Computed values

Calculations on a single interstitial Nb atom in a-Cu₅₀Zr₅₀ (relaxed from the largest voids, mean over sites) with DFT (r2SCAN) (remark: a learned potential made the glass) yield a Bader charge of Nb (at rest) of -0.55 e, a Bader volume of Nb (at rest) of 22.4 Å³, a magnetic moment of Nb (at rest) of 0 μB and a distance from Nb to its nearest atom (at rest) of 2.55 Å. With DFT (r2SCAN), we obtain for interstitial Nb diffusion in ZrSi₂ (zirconium disilicide) [Cmcm] (axes c < a < b) a Bader charge of Nb (at the transition state) of 0.49 e, a magnetic moment of Nb (at the transition state) of 0 μB, a relaxation volume (at the transition state) of 22.2 Å³, a shortest Nb-Si distance (at the transition state) of 2.46 Å and a shortest Nb-Zr distance (at the transition state) of 2.75 Å.